Computed values

Ge substituting for Al (site 2 of 3) in ScIn2Al3N6 (Cm) (1 in 9) was studied in vdW-DF-cx, where its theoretical widest gap near the Fermi level equals 1.577 eV and its theoretical gap between filled and empty levels equals 0.000 eV.